Calculated properties

Compound; Case; Method; Remark; Quadrupole coupling C_Q of ¹⁷O [MHz]; Field-gradient asymmetry η
amorphous InGaZnO4 (cooled at 3 K/ps); "O atom (of a hydroxyl; neighbours Zn at 2.05 Å (which has 5 O), Zn at 2.08 Å (5 O), In at 2.34 Å (5 O); H at 0.973 Å; 0.97 Å from the defect) at interstitial H (charge +1; as a hydroxyl; nearest metals Zn at 2.5 Å, Zn at 2.6 Å, In at 2.7 Å, Zn at 2.9 Å and Zn at 3.0 Å)"; r²SCAN; "such values missed their lab check; a learned potential made the glass"; -6.49; 0.54